First-principles data

compound	space group	theory	result	measured
inverse spinel nickel manganite	Imma	r2SCAN+U	saturation magnetization 0.94 T	NiMn2O4 (Fd-3m): saturation moment per atom 0.0943 μB (cation distribution parameter y = 0.80)
Ca₁₃Sc₆F₄₃	R3	r2SCAN	saturation magnetization 0.016 T	-
BaMn4Se8	R-3m	r2SCAN+rVV10	saturation magnetization 0.46 T; spin polarization P at the Fermi energy 100 %	-
Sc₃CuAl₃	Imm2	r2SCAN	saturation magnetization 0.067 T; spin polarization P at the Fermi energy 16 %	-
SrCa₁₁	P6/mmm	r2SCAN	saturation magnetization 0.014 T; spin polarization P at the Fermi energy -7 %	-
RbCuAsCl₆	C2	r2SCAN+U+rVV10	saturation magnetization 0.046 T	-
AlCrTaO₆	P4₂nm	r2SCAN+U	saturation magnetization 0.26 T	-
K₃ReClF₆	P4/mbm	r2SCAN	saturation magnetization 0.17 T	-
Heusler Rh2MnSn	Fm-3m	r2SCAN	saturation magnetization 0.96 T; spin polarization P at the Fermi energy 64 %	saturation moment per atom 0.775 μB (L2_1)
Sc4CoCu3	P4/mmm	r2SCAN	saturation magnetization 0.049 T; spin polarization P at the Fermi energy 7 %	-
C₁₂H₂₄B₂F₈GdNa₅O₂₁	R32	r2SCAN+rVV10	saturation magnetization 0.12 T	-
NiPd3	I4/mmm	r2SCAN	saturation magnetization 0.40 T; spin polarization P at the Fermi energy -75 %	-
CsTiBr₄	C2/c	r2SCAN+U+rVV10	saturation magnetization 0.052 T	-
Eu(SO4)(OH)	P21/c	r2SCAN	saturation magnetization 0.78 T	-
Fe₆Pd₁₂Pt	R3̄	r2SCAN	saturation magnetization 1.02 T; spin polarization P at the Fermi energy -60 %	-
Co₄Pd₃	I4/mmm	r2SCAN	saturation magnetization 1.14 T; spin polarization P at the Fermi energy -62 %	-